DFT results

An N atom (in a molecule with no bond to the surface; bonded to 2 H and N; accepting an H bond from O, donating an H bond to O) of intact adsorbed Me2NNH2 on α-cristobalite SiO2(101) surface with 4.9 single silanol groups per nm² (surface concentration Γ = 0.61 nm⁻²) was studied in HSE06 ΔSCF on r2SCAN+rVV10 geometries (remark: its lab check passed, but had no case like this), where its N 1s BE (vs. E_vac of the adsorbate-free surface, one-point calibration to experiment) equals 406.42 eV. Within PBEsol ΔSCF on r2SCAN+rVV10 geometries, an N atom (bonded to 2 H and N, and to Ge of the surface) of intact adsorbed N2H4 on bare Ge(100), with buckled dimers (p(2×2)) (coverage 0.78 per nm²) is found to have a N 1s BE (vs. E_vac of the adsorbate-free surface, one-point calibration to experiment) of 406.39 eV. An N atom (in C6H18N3Ti; bonded to 2 C and Ti, and to Al of the surface; one of 2 alike) of the adsorbed product of the step Ti(NMe2)4 → Ti(NMe2)3* + NMe2* on pristine AlN(10-10) (surface concentration Γ = 1.08 nm⁻²) was studied in HSE06 ΔSCF on r2SCAN+rVV10 geometries (remark: its lab check passed, but had no case like this; the product may have lower forms), where its N 1s BE (vs. E_vac of the adsorbate-free surface, one-point calibration to experiment) equals 403.53 eV and its N 1s relative binding energy (substrate line set to zero) equals 2.41 eV. Within HSE06 ΔSCF on r2SCAN+rVV10 geometries, an N atom (bonded to 3 Si) of intact adsorbed trisilylamine on bare β-Si3N4(0001) (coverage 0.67 per nm²) (remark: its lab check passed, but had no case like this; the surface is metastable, as it has a lower form; at best metastable, as a reacted form is lower) is found to have a N 1s BE (vs. E_vac of the adsorbate-free surface, one-point calibration to experiment) of 404.52 eV and a N 1s relative binding energy (substrate line set to zero) of 1.87 eV. An N atom (in C4H13HfN2O; bonded to 2 C and Hf) of the adsorbed product of the step O-Hf(NMe2)3* + H2O → O-Hf(NMe2)2(OH)* + HNMe2 (earlier: Hf(NMe2)4 binds at O-H and loses NMe2 as HNMe2) on OH-terminated amorphous HfO2 (6.7 OH nm⁻²) (surface concentration Γ = 0.84 nm⁻²) was studied in r2SCAN ΔSCF on r2SCAN+rVV10 geometries (remark: its lab check passed, but had no case like this; one small patch, and a learned potential made the glass; the product may have lower forms), where its N 1s BE (vs. E_vac of the adsorbate-free surface, one-point calibration to experiment) equals 402.38 eV. Within HSE06 ΔSCF on r2SCAN+rVV10 geometries, an N atom (bonded to H, C and Si; accepting an H bond from O) of intact adsorbed SiH2(NHtBu)2 on hydroxylated monoclinic ZrO2(-111) surface (4.5 bridging OH/nm²) (surface concentration Γ = 0.75 nm⁻²) (remark: its lab check passed, but had no case like this; a bond of the surface opens) is found to have a N 1s BE (vs. E_vac of the adsorbate-free surface, one-point calibration to experiment) of 402.85 eV. Within PBEsol ΔSCF on r2SCAN+rVV10 geometries, an N atom (in C6H18N3V; bonded to 2 C and V; one of 3 alike) of the adsorbed product of the step Si-H* + V(NMe2)4 → Si-V(NMe2)3* + HNMe2 on hydrogen-passivated Si(100)-2×1 surface with a single H on every dimer atom (surface concentration Γ = 0.85 nm⁻²) (remark: its lab check passed, but had no case like this; the product may have lower forms) is found to have a N 1s BE (vs. E_vac of the adsorbate-free surface, one-point calibration to experiment) of 402.83 eV.